With PET-MAD-S 1.6 (machine-learned potential), we obtain for CsVN₂ (Fd3̄m, no. 227) a polycrystalline longitudinal elastic wave velocity vl of 5.958 km/s, a polycrystalline shear wave velocity of 3.185 km/s and an elastic Debye temperature θD of 404.2 K.

With EAM (force field), we obtain for PdCo₄Ag (F4̄3m, no. 216) a polycrystalline longitudinal elastic wave velocity vl of 5.133 km/s, a polycrystalline shear wave velocity of 2.540 km/s and an elastic Debye temperature θD of 360.9 K.

With PET-OMat-S (machine-learned potential), we obtain for Hf₃Sn (Pm3̄n, no. 223) a polycrystalline longitudinal elastic wave velocity vl of 3.463 km/s, a polycrystalline shear wave velocity of 1.630 km/s and an elastic Debye temperature θD of 195.4 K.

With PBEsol, we obtain for Pd4Mn5 (Immm) (remark: not the ground state) a polycrystalline longitudinal elastic wave velocity vl of 4.624 km/s, a polycrystalline shear wave velocity of 2.429 km/s and an elastic Debye temperature θD of 334.5 K.